Computed values

HISS run on an As dangling bond (backed by one As, one Ga and one In) with added S near the interface of Al2O3 on As-terminated In0.5Ga0.5As(001), 0.9 Å into the In0.5Ga0.5As from interface 1, the upper As-terminated (001) face of In0.5Ga0.5As against Al2O3 (remark: one site in one model; shallow levels aren't counted; a lower structure may be missing; the passivant also bonds to other atoms) finished: stable charge state for EF from EV to EC in In0.5Ga0.5As = -1 e